First-principles data

We ran r2SCAN meta-GGA on tetragonal AuCo4Sn5 (#123) and found that its net magnetic moment μ is 0.39 μ_B/atom.

When MnNi6Zn (P-6m2) (-1.2% uniaxial strain along [1-100]) is calculated with MACE-MPA-0 (machine-learned potential), the average volume per atom is 11.4 A^3/atom.

When orthorhombic Ca2NiZn2 (#71) is calculated with DFT (PBEsol), the average volume per atom is 20.5 A^3/atom.

When orthorhombic Ba2HfOS3 (#71) (ε_biax = +1% in the (001) plane, all other strains zero) is calculated with evGW0@r2SCAN, the computed smallest valence-to-conduction band gap at the same k-point is 3.271 eV.

We ran PBEsol+DMFT on triclinic C12H11Cl3CoN6 (#2) and found that its maximum long-time d-shell magnetic moment in the paramagnetic phase is 2.836 μ_B and its maximum short-time (τ = 0) d-shell moment is 2.868 μ_B.

When Cu6SnGe (P4/mmm) is calculated with r2SCAN meta-GGA, the average volume per atom is 13.2 A^3/atom.

When triclinic CaGeO7SiZr (#1) ((001) in-plane biaxial strain of -2.4%) is calculated with HSE06 hybrid DFT, the distance from calcium to the furthest atom in its first coordination sphere is 2.643 Å and the (001) out-of-plane strain is 1.999 %.

When orthorhombic AuGaNiPd (#47) is calculated with DFT (PBEsol) (remark: doubtful: it relaxed to a cell whose proportions differ from the given one's by over 8%), the polycrystalline transverse sound velocity is 2.324 km s⁻¹ and the ΘD (elastic) is 322.7 K.

When trigonal Ag2CaS2 (#164) (at p = 20 GPa) is calculated with DFT (PBEsol), the effective mass of electrons is 0.20 m₀.

We ran r2SCAN meta-GGA on tetragonal ordered Fe3Sn0.5Si0.5 (#123) ([110] axis strained by +3.6%, remaining dimensions unchanged) and found that its net magnetic moment μ is 1.80 μ_B/atom.

When orthorhombic laughing gas (#62) (at p = 6 GPa) is calculated with DD-RSH-CAM, the computed smallest valence-to-conduction band gap at the same k-point is 10.19 eV.

When hexagonal mercury selenide (#194) is calculated with HSE06 hybrid DFT (remark: doubtful), the density of states N(E) averaged over approximately EF ± 0.2 eV is 0.236 states/eV per atom.

We ran r2SCAN meta-GGA on cubic magnesium iron hydride (#225) and found that its computed band gap is 2.45 eV.

When orthorhombic STe2Zn3 (#44) is calculated with Stillinger-Weber (force field), the average volume per atom is 25.4 A^3/atom.

When hexagonal lithium disulfide (#194) is calculated with r2SCAN+D3(BJ), the average volume per atom is 16.0 A^3/atom.

We ran PET-OMat-S (machine-learned potential) on NiSeTe (P213) (remark: without LO-TO splitting) and found that its highest Γ-point phonon frequency is 184 1/cm.

When Cr4Al2SiC (P-6m2) (at 6 GPa) is calculated with DFT (PBEsol), the net magnetic moment μ is 0.03 μ_B/atom.

When monoclinic S8Se2Sn4Ti (#12) is calculated with HSE06+D3(BJ), the computed band gap is 0.88 eV.

When triclinic C6H10N22O4 (#2) (at p = 1.5 GPa) is calculated with HSE06+D3(BJ), the lowest q = 0 optical phonon frequency ν_opt (minus sign if imaginary) is 39.35 1/cm.

We ran DFT-LDA on tetragonal carbon diselenide (#136) (at 4 GPa, initial structure P41212) and found that its computed band gap is 0.78 eV.

When tetragonal AlGaPd2Sr (#119) is calculated with PET-OMat-S (machine-learned potential), the average volume per atom is 20.7 A^3/atom.

We ran r2SCAN meta-GGA on orthorhombic Ag2Rb2Se4Zr (#21) and found that its average volume per atom is 30.4 A^3/atom.

We ran SCAN+rVV10 on AgC2Se2O6F6 (P-1) and found that its density of states N(E) averaged over approximately EF ± 0.4 eV is 0.156 states/eV per atom.

We ran HSE06 hybrid DFT on monoclinic MgO6TaV (#8) and found that its computed band gap is 4.02 eV.